Calculated properties

formula; symmetry; case; theory; remark; result
(2×1) Si(100) with H on every dimer atom, one each; -; etch step (*Si)2(*SiH)SiH + HF(g) + HF(g) → (*Si)2(*SiH)SiF + HF(g) + H2(g) (HF replacing H, with a second HF as the proton's relay), 1.18 nm² supercell; HSE06-D3(BJ)//r2SCAN+rVV10; not checked against measurements; "ΔEco-ads of the two molecules prior to reaction (negative means binding) -0.47 eV; energy of the separated products relative to the separated reactants -0.85 eV; reaction energy with products still adsorbed, relative to the separated reactants -1.23 eV; energy change on desorption of both gaseous products 0.38 eV"
an adatom of Bi on free-standing monolayer 1T-SnS2; -; -; HSE06; such sites, shapes and spins missed their lab check; "vertical distance of Bi above the outermost atomic plane, charge +1 0.84 Å; Bader charge on Bi (q = +1) 1.06 e; N_↑ − N_↓ (q = -1) 0.0 Bohr magnetons; separation between the Bi atom and its closest neighbour, S, for q = -1 2.53 Å; vertical distance of Bi above the outermost atomic plane, charge -1 0.89 Å; Bader charge on Bi (q = -1) 1.00 e"
non-crystalline In-Ga oxide of metal composition In:Ga = 1:1; -; "O atom (bonded to 2 In and 2 Ga; to 1 In and 2 Ga without the defect; 2.61 Å from the defect) at an O vacancy (charge +2; the missing O was bonded to 2 In and 1 Ga; nearest metals Ga at 2.5 Å, In at 2.5 Å, In at 2.6 Å, Ga at 2.7 Å and In at 3.4 Å)"; r2SCAN; "such values missed their lab check; a learned potential made the glass; the sign means little, as η is near 1"; "electric quadrupole coupling constant C_Q of the O-17 nucleus -2.58 MHz; EFG tensor asymmetry 0.96"
Ti–N bond cleavage in Ti(OH)3-NHTi(OH)3 (a cluster model of an oxidized titanium nitride surface) by OH⁻ in aqueous solution; -; hydrolysis in 1 M etchant with 3 extra explicit solvent waters; ωB97M-V/C-PCM//B3LYP-D4; "this method missed its lab check; the change with temperature is unreliable; the metal has fewer neighbors than in many solids, so may react far more easily than its film; the metal may hold too few waters; ωB97M-V's barriers on metals are below measured ones; forms with a further bridge, which can be much lower, were left out"; log10 of the per-bond transition state theory rate in s⁻¹ at 80 °C in 1 M etchant 12.9
magnesia; Fm-3m, No. 225; primary knock-on magnesium atom, 6-fold coordinated by O, 184 atoms in the cell, 0 K, knock-on direction ≈3° from [111] and 52° from an outward bond vector, O atom 3.6 Å ahead and 0.2 Å off that line, one run with recoil energy 67.5 eV; r2SCAN molecular dynamics; -; "recoil atom displacement after 34.33 fs 3.22 Å; recoil atom displacement after 50.86 fs 3.09 Å; recoil atom displacement after 77.13 fs 2.30 Å; recoil atom displacement after 114.33 fs 0.06 Å; recoil atom displacement after 171.17 fs 0.27 Å; recoil atom displacement after 256.66 fs 0.35 Å"
reaction Ru(EtCp)* → Ru* + (EtCp)* on Ru(10-11); -; -; RPBE//rev-vdW-DF2; this method puts whole depositions too far uphill; ΔrE for separately adsorbed species 0.61 eV
a Si vacancy with added 3 H near the interface of HfO2/SiO2 on Si0.75Ge0.25(001) strained to Si; -; 3.1 Å into the Si0.75Ge0.25 from interface 1, the upper (001) face of Si0.75Ge0.25 against SiO2; HSE06; "one site in one model; the defect moves or rebonds away from this site; an unsure charge correction; not checked against measurements"; "binding energy (positive if bound) relative to 3 separate atoms of interstitial H 6.6 Å into the Si0.75Ge0.25 (Fermi level at the VBM of Si0.75Ge0.25) 3.56 eV; binding energy (positive if bound) relative to 3 separate atoms of interstitial H 6.6 Å into the Si0.75Ge0.25 (Fermi level at mid-gap of Si0.75Ge0.25) 3.06 eV; binding energy (positive if bound) relative to 3 separate atoms of interstitial H 6.6 Å into the Si0.75Ge0.25 (Fermi level at the CBM of Si0.75Ge0.25) 0.38 eV"
the reaction 5 AlH3(N(CH3)3)(g) + TiF4(g) → Al3Ti(s) + 2 AlHF2(g) + 5 N(CH3)3(g) + 13/2 H2(g); -; -; ωB97M(2) with measured sublimation enthalpies and rev-vdW-DF2's formation energy of the solid; the same calculation in ωB97M-V missed its lab check; reaction enthalpy ΔH at T = 298 K -0.22 eV
gaseous Co(CO)4; -; 10 Pa in 100 Pa of N2; ωB97M-V//PBE0-D3(BJ); "not checked against measurements; unsure, as CCSD(T) disagrees"; "base-10 logarithm of the equilibrium fraction of formula units that are monomeric at 100 °C 0.0; base-10 logarithm of the equilibrium fraction of formula units that are monomeric at 200 °C 0.0; base-10 logarithm of the equilibrium fraction of formula units that are monomeric at 300 °C 0.0; base-10 logarithm of the equilibrium fraction of formula units that are monomeric at 400 °C 0.0"
unsupported w-GaN(10-10) film (P6_3mc, 6 cation layers); -; 2×1 lateral supercell (A = 33 Å²), top and bottom surfaces each carrying 5 H2O; one-shot HSE06 on r2SCAN+rVV10 orbitals and geometries; "not checked against measurements; some molecules are loosely bound and turn easily; sensitive to the arrangement of H"; ionisation potential shift relative to the clean slab (measured from the bulk valence band maximum, averaged over the two faces) 0.91 eV
ZrO2:Sn (12.5 cat%) in the monoclinic P21/c phase; -; fully relaxed, single Zr28Sn4O64 SQS; HSE06; not checked against measurements; "smallest of the three pseudocubic lattice parameters 5.146 Å; bpc (apc ≤ bpc ≤ cpc) 5.164 Å; longest pseudocubic lattice constant 5.352 Å"
trimethylsilylated amorphous SiO2 (2.1 OSi(CH3)3 nm⁻², 2.1 OH nm⁻²); -; etch step (*O)3Si(OH) + HCl(g) → (*O)2SiCl(OH) + *OH (HCl breaking the Si-O back bond), initial coordination shell of the reacting Si: 4 O at 1.61, 1.61, 1.62 and 1.65 Å, scissile bond 1.65 Å, supercell area 1.45 nm²; r2SCAN+rVV10; "one patch of a glass that a learned potential made; one site of one small amorphous model; the reference surface relaxed to a lower form; so low a frequency is only rough"; lower limit of the transition-state imaginary vibrational frequency 140 cm^-1
cleavage of chlorine from surface-bound Al(C2H5)Cl2, with Al(C2H5)Cl and Cl both staying adsorbed, on RuAl(100) terminated by aluminum; -; -; RPBE//rev-vdW-DF2; -; "Ea from the adsorbed reactant 0.44 eV; transition-state energy relative to the gas-phase reactant -0.87 eV"
otherwise bare Si(001)-2×1 surface with a full top layer of Ge atoms; -; reaction N (adatom) + Ge (top layer) → N (top layer) + Ge (adatom) (an adatom's exchange into the top layer), 2.36 nm² supercell; rev-vdW-DF2//r2SCAN+rVV10; not checked against measurements; "E_act 0.34 eV; reverse reaction barrier 1.20 eV; energetic span of the reaction path (largest rise from any state to a later one) 0.34 eV"
O vacancy in the vicinity of the a-In3GaZn2O8/a-HfO2 interface; -; distance to interface 1 = 2.0 Å, in a-HfO2, nearest neighbors 2 × Hf, 1 × Zn; TASK; "one site in one model; a metastable level in HSE06; the carrier is trapped on other atoms nearby; not converged with the cell's size; the same calculation in HSE06 missed its lab check"; (+1/0) charge transition level above the a-In3GaZn2O8 VBM 1.81 eV
regular Si-Si bond near the interface of SiO2 on relaxed Si0.25Ge0.75(001); -; 0.7 Å into the Si0.25Ge0.75 from interface 2, total charge +1, reaction: Si-H-Si → Si-Si + H on a nearby anion; r2SCAN; "one path at one site in one model; the products have a lower arrangement; not checked against measurements"; "activation energy of the reverse reaction 1.29 eV; reaction energy (negative = exothermic) 0.61 eV"